First-principles data

crystal; system; method; remark; result
an isolated pair of neutral Ca and Ti atoms; lowest electronic state found, classical scattering by the repulsive part of the potential, Ti striking Ca at rest, by laboratory energy; scalar-relativistic r²SCAN; not checked against measurements; "−(1/N)(dE/dx)_n at E = 219 eV 364 eV Å²; −(1/N)(dE/dx)_n at E = 658 eV 629 eV Å²; −(1/N)(dE/dx)_n at E = 2194 eV 1050 eV Å²; −(1/N)(dE/dx)_n at E = 6583 eV 1450 eV Å²"
Hf0.5Zr0.5O2:(Sc,Ta) in the polar Pca2₁ phase, on 3.12% and 3.12% of cation sites respectively; fully relaxed at zero stress, one Hf15Zr15ScTaO64 special quasirandom structure, uniform switching path that exchanges the polar and spacer layers; DFT-LDA; not checked against measurements; "relative energy of the reversed state (initial state = 0, dopants not redistributed) -0.2 meV per formula unit; c-axis spontaneous polarization, half the polarization change on switching 56.7 μC/cm2"
aluminium nitride; Au_Al, in the q = -2 charge state; DFT (PBEsol); "from a small supercell, whose images affect the defect strongly; rough, as an atom is too loosely held to be harmonic"; "Au–N stretching force constant for the nearest N atom 4.9 eV/Å²; k_stretch(Au–N) for the 2nd–4th closest N atoms to Au 4.3 eV/Å²"
HfF4 on the Si(100)-(2×1):H surface, one H on every dimer atom; adsorbed as the whole molecule, 0.85 per square nanometre; r²SCAN+rVV10; not checked against measurements; adsorption energy E_ads (negative = exothermic) -0.61 eV